Simulation summary

ordered Cd₂Sn₀.₅Si₀.₅O₄ (I-4) was studied in TASK, where its electron band mass equals 0.32 mₑ.

LiZnSbO4 (I-4) was studied in DFT (PBEsol), where its electron band mass equals 0.39 mₑ.

Within DFT (r2SCAN), ordered CaZn₁.₅Cd₀.₅SeTe₂ (C2) is found to have an electron band mass of 0.17 mₑ.

Within DFT (r2SCAN), NaMg₄Sb₃ (R-3m) is found to have an electron band mass of 0.29 mₑ.

Within DFT (PBEsol), Li2ScRhO4 (P2/m) (remark: doubtful) is found to have an electron band mass of 1.19 mₑ.

MgTlInSnS4 (I222) was studied in AK13, where its electron band mass equals 0.42 mₑ.

Within DFT (PBEsol), Cu₂CrScO₄ (C2/m) (remark: doubtful) is found to have an electron band mass of 1.16 mₑ.

Within DFT (PBEsol), Mg₂PbGeAs₄ (I-4) (remark: doubtful: the gap is so narrow that the bands may be inverted) is found to have an electron band mass of 0.03 mₑ.